Simulation summary

Calculations on a (001) thin film of NiSi (nickel silicide) (thickness ~8 Å, Pt replacing the outermost Ni atoms) with DFT (PBEsol) yield a calculated bandgap of 0.00 eV. Calculations on the S2 Se1 Te2 Zn5(010) surface (space group Cm) (6.0-Å-thick slab) with HSE06 hybrid DFT yield a calculated bandgap of 2.92 eV. Calculations on the O4 Si1 Ti1(010) surface (space group P2_1/c) (8.8-Å-thick slab) with HISS yield a calculated bandgap of 4.83 eV. Calculations on a (100) film of Y5P4S (about 9 Å thick ({310} on the underlying cubic axes)) with HSE06 hybrid DFT yield a calculated bandgap of 0.00 eV. Calculations on the (100) surface plane of CaMgSb2 (calcium magnesium antimonide) (space group Pmmn) (10.9-Å-thick slab) with HSE06 hybrid DFT yield a calculated bandgap of 0.00 eV. With HSE06 hybrid DFT, we obtain for the (101) surface plane of Sr-Ca-Mg compound SrCa4Mg (space group P4/mmm) (11.6-Å-thick slab) a calculated bandgap of 0.00 eV. With PBEsol+D3(BJ), we obtain for the O2 Te1(010) surface (space group Fdd2) (13.2-Å-thick slab) a calculated bandgap of 3.18 eV. Experiment gives bulk O2 Te1 (amorphous) an optical gap of 3.79 eV (bulk glass). Calculations on the (311) surface of Li2O (space group Fm-3m) (9.7 Å film) with HSE06 hybrid DFT yield a calculated bandgap of 3.88 eV. Measurements on bulk Li2O (Fm-3m) find a band gap of 8.0 eV (single crystal). Calculations on the (11-20) surface plane of KLiTlSb (potassium lithium thallium antimonide) (space group R3m) (9.4-Å-thick slab) with HSE06 hybrid DFT yield a calculated bandgap of 0.87 eV. With HSE06 hybrid DFT, we obtain for the (100) surface plane of Pd-Pb compound PdPb2 (space group I4/mcm) (17.2-Å-thick slab) a calculated bandgap of 0.00 eV. Measurements on bulk PdPb2 (C16, I4/mcm) find a band gap of 0 eV (a metal, no gap). Calculations on the (11-20) surface plane of SrNiF6 (strontium nickel fluoride) (space group R-3m) (3.6-Å-thick slab) with r²SCAN+rVV10 yield a calculated bandgap of 2.13 eV. Calculations on the (100) surface of Mg8Bi (space group I4/mmm) (19.4 Å film) with DFT (PBEsol) yield a calculated bandgap of 0.00 eV. With HSE06 hybrid DFT, we obtain for BaRhPt2Ga4 (space group R-3m) a calculated bandgap of 0.00 eV. With HSE06+D3, we obtain for a nanosheet of InAlS3 (indium aluminum sulfide) (space group C2/m) (2-layer-thick film) a calculated bandgap of 2.69 eV. With HSEsol, we obtain for Hf2 S5 Ta1 Te1 (space group Cm) a calculated bandgap of 0.00 eV. With HISS, we obtain for trigonal Li2ZrF6 a calculated bandgap of 10.21 eV. With r²SCAN+rVV10, we obtain for Cr2 Nb1 S4 Se2 (space group Cm) a calculated bandgap of 0.00 eV. With HISS, we obtain for Hf3ZrGaSi (space group C2) a calculated bandgap of 0.00 eV. Calculations on the (100) surface plane of Sr-Mg-Ag-Sn compound SrMgAgSn2 (space group I-4m2) (11.5-Å-thick slab) with r2SCAN meta-GGA yield a calculated bandgap of 0.00 eV. Calculations on C2 S5 Se1 Tl4 (space group C2) with mBEEF yield a calculated bandgap of 1.98 eV. With DFT (PBEsol), we obtain for the (001) surface plane of Zr-Au compound Zr8Au (space group I4/mmm) (6.3-Å-thick slab) a calculated bandgap of 0.00 eV. Calculations on ordered W0.5Mo0.5Ge2 (space group P4/mmm) with HSE06 hybrid DFT yield a calculated bandgap of 0.00 eV. With r²SCAN+rVV10, we obtain for the (110) surface plane of Ti-Mo-Al compound TiMo2Al (space group F-43m) (11.0-Å-thick slab) a calculated bandgap of 0.00 eV. Calculations on the (100) surface plane of Cr-Ir compound CrIr (space group Pmma) (10.4-Å-thick slab) with HSE06 hybrid DFT yield a calculated bandgap of 0.00 eV.